{"formula": "ZnWO4", "sg": "P2/c", "xc": "diffusion Monte Carlo on cohesion (with LDA's fixed nodes)", "E_coh (DMC) [eV atom⁻¹]": 5.39}
{"formula": "Al5Sb3Te3", "sg": "Pmm2, No. 25", "xc": "diffusion Monte Carlo on cohesion (with LDA's fixed nodes)", "E_coh (DMC) [eV atom⁻¹]": 3.41}
{"formula": "SrAl2As2O7", "sg": "R32", "xc": "diffusion Monte Carlo on cohesion (with LDA's fixed nodes)", "E_coh (DMC) [eV atom⁻¹]": 5.38}
{"formula": "B2BaO8Si2", "sg": "Pnma, No. 62", "xc": "diffusion Monte Carlo on cohesion (with LDA's fixed nodes)", "E_coh (DMC) [eV atom⁻¹]": 6.59}
{"formula": "Al2MgS2Te2", "sg": "R-3m, No. 166", "xc": "diffusion Monte Carlo on cohesion (with LDA's fixed nodes)", "E_coh (DMC) [eV atom⁻¹]": 3.90}
{"formula": "verneite (Al2Ca3F14Na2)", "xc": "diffusion Monte Carlo on cohesion (with LDA's fixed nodes)", "E_coh (DMC) [eV atom⁻¹]": 5.226}
{"formula": "Ba3Br4Cl2", "sg": "P1", "xc": "diffusion Monte Carlo on cohesion (with LDA's fixed nodes)", "E_coh (DMC) [eV atom⁻¹]": 4.30}
{"formula": "AsBrLi6O5", "sg": "F-43m, No. 216", "xc": "diffusion Monte Carlo on cohesion (with LDA's fixed nodes)", "E_coh (DMC) [eV atom⁻¹]": 4.20}
{"formula": "Ca3Si2As4", "sg": "P21/c", "xc": "diffusion Monte Carlo on cohesion (with LDA's fixed nodes)", "E_coh (DMC) [eV atom⁻¹]": 3.89}
{"formula": "SSeSi", "sg": "Ima2, No. 46", "xc": "diffusion Monte Carlo on cohesion (with LDA's fixed nodes)", "E_coh (DMC) [eV atom⁻¹]": 4.03}
{"formula": "O7ScSi2Y", "sg": "P2/c, No. 13", "xc": "diffusion Monte Carlo on cohesion (with LDA's fixed nodes)", "E_coh (DMC) [eV atom⁻¹]": 6.933}
{"formula": "aluminum tetraoxycarbide", "sg": "Cmc21, No. 36", "xc": "diffusion Monte Carlo on cohesion (with LDA's fixed nodes)", "E_coh (DMC) [eV atom⁻¹]": 6.16}
{"formula": "LiCa2C3H", "sg": "P4/mbm", "xc": "diffusion Monte Carlo on cohesion (with LDA's fixed nodes)", "E_coh (DMC) [eV atom⁻¹]": 4.66}
{"formula": "Ba5OS4", "sg": "I4, No. 79", "xc": "diffusion Monte Carlo on cohesion (with LDA's fixed nodes)", "E_coh (DMC) [eV atom⁻¹]": 4.88}
{"formula": "beryllium selenate", "sg": "I-4, No. 82", "xc": "diffusion Monte Carlo on cohesion (with LDA's fixed nodes)", "E_coh (DMC) [eV atom⁻¹]": 4.30}
{"formula": "AsBa2Cl", "sg": "R-3m, No. 166", "xc": "diffusion Monte Carlo on cohesion (with LDA's fixed nodes)", "E_coh (DMC) [eV atom⁻¹]": 4.02}
{"formula": "orthorhombic BeSiN2", "sg": "Pna21", "xc": "diffusion Monte Carlo on cohesion (with LDA's fixed nodes)", "E_coh (DMC) [eV atom⁻¹]": 5.86}
{"formula": "high-temperature barium metasilicate", "xc": "diffusion Monte Carlo on cohesion (with LDA's fixed nodes)", "E_coh (DMC) [eV atom⁻¹]": 6.25}
{"formula": "clinopyroxene calcium magnesium metasilicate", "xc": "diffusion Monte Carlo on cohesion (with LDA's fixed nodes)", "E_coh (DMC) [eV atom⁻¹]": 6.15}
{"formula": "sodium chloride", "sg": "P63/mmc, No. 194", "lab value": "NaCl (Fm-3m): cohesive energy 153 kcal/mol (six-coordinate structure)", "xc": "diffusion Monte Carlo on cohesion (with LDA's fixed nodes)", "E_coh (DMC) [eV atom⁻¹]": 3.30}
{"formula": "barium strontium oxide (BaSr2O3)", "sg": "Fddd, No. 70", "xc": "diffusion Monte Carlo on cohesion (with LDA's fixed nodes)", "E_coh (DMC) [eV atom⁻¹]": 5.13}
{"formula": "barium magnesium hydride (Ba2Mg3H10)", "sg": "C2/m, No. 12", "xc": "diffusion Monte Carlo on cohesion (with LDA's fixed nodes)", "E_coh (DMC) [eV atom⁻¹]": 2.58}
{"formula": "calcium magnesium oxide (Ca3MgO4)", "sg": "Cmmm, No. 65", "xc": "diffusion Monte Carlo on cohesion (with LDA's fixed nodes)", "E_coh (DMC) [eV atom⁻¹]": 5.318}
{"formula": "boron subphosphide", "sg": "R-3m, No. 166", "xc": "diffusion Monte Carlo on cohesion (with LDA's fixed nodes)", "E_coh (DMC) [eV atom⁻¹]": 5.96}